Simulation summary

Compound  Space group  Method  Vibrational free energy (50 K) [meV/atom]  Vibrational free energy (100 K) [meV/atom]  Vibrational free energy (200 K) [meV/atom]  Vibrational free energy (298 K) [meV/atom]  Vibrational free energy (600 K) [meV/atom]  Vibrational free energy (1000 K) [meV/atom]
orthorhombic CeO$_3$Sr  -  r²SCAN  46  43  29  6  -105  -310
InLa$_2$O$_6$Y  P2$_1$/c  r²SCAN  52  49  37  16  -87  -281
AlO$_4$W  C2/m  r2SCAN+U  83  82  77  66  -1  -144
BaO$_6$Si$_2$Sn  Cmcm  r²SCAN  79  77  67  50  -36  -203